{"formula": "Li2Cd2Ti", "sg": "P4/m, No. 83", "xc": "GGA-PBEsol", "magnetic moment [μ_B/atom]": 0.3}
{"formula": "ZrFe3B2", "sg": "P6/mmm", "xc": "r²SCAN", "magnetic moment [μ_B/atom]": 0.7}
{"formula": "Mn2PAs", "sg": "Pmn21, No. 31", "case": "(1 0 0) surface plane, 9.7 Å slab", "xc": "HSE", "magnetic moment [μ_B/atom]": 1.5}
{"formula": "CsCl-type ErZn", "case": "(1 1 0) surface plane, 5.0 Å slab", "xc": "GGA-PBEsol", "magnetic moment [μ_B/atom]": 1.1}
{"formula": "NiAlS2", "sg": "I-42d", "case": "(110) surface, 3.7 Å film", "xc": "DFT-LDA", "magnetic moment [μ_B/atom]": 0.2}
{"formula": "BaMnFeAs2", "sg": "I-4m2, No. 119", "case": "(1 0 0) surface plane, 3.9 Å slab", "xc": "HSE", "magnetic moment [μ_B/atom]": 1.4}
{"formula": "CrSCl", "sg": "P3m1", "case": "sheet, 1 layer", "xc": "rVV10", "magnetic moment [μ_B/atom]": 1.0}
{"formula": "Re8CrFeSi6", "sg": "I-42m, No. 121", "xc": "revTPSS", "magnetic moment [μ_B/atom]": 0.2}
{"formula": "Gd2Ge2O7", "sg": "C2/m, No. 12", "case": "(1 1 0) surface plane, 11.1 Å slab", "xc": "HSEsol", "magnetic moment [μ_B/atom]": 1.3}
{"formula": "MnCo3Ga2", "sg": "Cmmm", "case": "(010) surface, 17.8 Å film", "xc": "HSE", "remark": "doubtful: the cells may be in different spin or electronic states, so their differences needn't come from the stated change", "magnetic moment [μ_B/atom]": 1.2}
{"formula": "WFe5Al4", "sg": "P4/mmm, No. 123", "case": "(1 1 0) surface plane, 8.1 Å slab", "xc": "HSE12s", "magnetic moment [μ_B/atom]": 1.3}
{"formula": "V2Sn2S3Se5", "sg": "Cm, No. 8", "case": "2D sheet, 2L", "xc": "HSE06+D3(BJ)", "magnetic moment [μ_B/atom]": 0.2}
{"formula": "CoPdNi2", "sg": "P4/mmm, No. 123", "case": "(1 1 0) surface plane, 9.1 Å slab", "xc": "rVV10", "magnetic moment [μ_B/atom]": 0.9}
{"formula": "NaVF4", "sg": "P21/c, No. 14", "case": "(0 0 1) surface plane, 7.3 Å slab", "xc": "r²SCAN", "magnetic moment [μ_B/atom]": 0.3}
{"formula": "Ni5Ge", "sg": "Cmmm, No. 65", "case": "(1 0 0) surface plane, 5.3 Å slab", "xc": "GGA-PBEsol", "magnetic moment [μ_B/atom]": 0.2}
{"formula": "Mn2As2Se5S3", "sg": "P1", "xc": "rev-vdW-DF2", "magnetic moment [μ_B/atom]": 0.4}
{"formula": "Rh21NiPt2", "sg": "Immm, No. 71", "xc": "r²SCAN", "magnetic moment [μ_B/atom]": 0.2}
{"formula": "PtNi2", "sg": "Cmcm, No. 63", "case": "(0 1 0) surface plane, 11.0 Å slab", "xc": "HSE", "remark": "doubtful: the cells may be in different spin or electronic states, so their differences needn't come from the stated change", "magnetic moment [μ_B/atom]": 0.8}
{"formula": "FeO", "sg": "Fm-3m", "xc": "PBEsol+SOC", "magnetic moment [μ_B/atom]": 2.0}
{"formula": "Fe4PdNi7", "sg": "P-1, No. 2", "case": "(0 0 1) surface plane, 6.1 Å slab", "xc": "HSE", "remark": "doubtful: the cells may be in different spin or electronic states, so their differences needn't come from the stated change", "magnetic moment [μ_B/atom]": 1.6}
{"formula": "MnAl2Ge", "sg": "Cmcm, No. 63", "xc": "HSE12", "magnetic moment [μ_B/atom]": 0.4}
{"formula": "Fe3PtNi2", "case": "(110) thin film, around 7 Å in thickness, indices relative to the ordered structure's axes, outermost Fe exchanged for W", "xc": "HISS", "magnetic moment [μ_B/atom]": 0.6}
{"formula": "Co2Al3", "sg": "I4/mmm, No. 139", "case": "(1 0 1) surface plane, 8.6 Å slab", "xc": "HSE", "magnetic moment [μ_B/atom]": 0.4}
{"formula": "Al2VO5", "sg": "Cmcm, No. 63", "case": "(0 1 0) surface plane, 9.3 Å slab", "xc": "r²SCAN", "magnetic moment [μ_B/atom]": 0.1}
{"formula": "B2 TmAu", "xc": "HSE", "magnetic moment [μ_B/atom]": 0.8}
{"formula": "Ti4Fe2As3", "sg": "Amm2", "xc": "r²SCAN+rVV10", "magnetic moment [μ_B/atom]": 0.4}
{"formula": "NiTa2O6", "sg": "P42/mnm", "case": "(001) surface, 13.5 Å film", "xc": "GGA-PBEsol", "magnetic moment [μ_B/atom]": 0.2}
{"formula": "CoNi3Cu2", "sg": "P4mm, No. 99", "xc": "LDA+SOC", "magnetic moment [μ_B/atom]": 0.5}
{"formula": "La6AlCrO2", "sg": "Fm-3m, No. 225", "xc": "r²SCAN", "remark": "doubtful: two programs disagree under PBEsol", "magnetic moment [μ_B/atom]": 0.4}
{"formula": "MnAuSb", "sg": "F-43m, No. 216", "xc": "BEEF-vdW", "magnetic moment [μ_B/atom]": 1.6}
{"formula": "GdPd2Ge2", "sg": "Fmmm, No. 69", "xc": "HSE", "magnetic moment [μ_B/atom]": 1.4}
{"formula": "Pt2Pd2Ni5", "sg": "C2/m, No. 12", "xc": "r²SCAN", "magnetic moment [μ_B/atom]": 0.6}